Within r²SCAN+rVV10, PdRb2Se2 in Immm, #71 (for T = 300 K) is found to have a median speed of heat-carrying phonons along the highest-κ direction of 1.8 km/s and a median relaxation time τ of the heat carriers in the direction of maximum thermal conductivity of 7.3 ps.